{"compound": "indium zinc oxide (amorphous, 1 In per 2 Zn)", "system": "O atom (bonded to 1 In and 3 Zn; 2.82 Å from the defect) at an O vacancy holding one H (charge +1; as H on metal; the missing O was bonded to 2 In and 1 Zn; nearest metals Zn at 1.8 Å, In at 2.0 Å, In at 2.3 Å, In at 3.2 Å and Zn at 3.5 Å)", "method": "DFT (r2SCAN)", "remark": "not checked against measurements; a learned potential made the glass; without the cell's charged background, about 0.2 eV higher per unit of positive charge; with the core hole its sign may differ", "initial-state O 1s core-level binding energy shift relative to the O average in the defect-free film [eV]": 0.06, "defect-induced initial-state shift in the O 1s binding energy of the same atom [eV]": 0.13}
{"compound": "indium gallium oxide (amorphous, 1 In per 5 Ga)", "system": "O atom (of a hydroxyl; neighbours Ga at 1.88 Å (which has 5 O), Ga at 1.88 Å (4 O); H at 0.971 Å; 0.97 Å from the defect) at interstitial H (charge +1; as a hydroxyl; nearest metals Ga at 2.4 Å, Ga at 2.5 Å, Ga at 2.7 Å, Ga at 2.7 Å and In at 3.5 Å)", "method": "DFT (r2SCAN)", "remark": "not checked against measurements; a learned potential made the glass; includes a lasting rearrangement of the glass; without the cell's charged background, about 0.2 eV higher per unit of positive charge; with the core hole its sign may differ", "initial-state O 1s core-level binding energy shift relative to the O average in the defect-free film [eV]": 1.17, "defect-induced initial-state shift in the O 1s binding energy of the same atom [eV]": 0.99}